NiSi(011)/HgCdTe2(001) [zincblende (100)] / r²SCAN+rVV10 (remark: this method failed a lab check: work of separation) / interfacial work of separation: 0.869 J m⁻²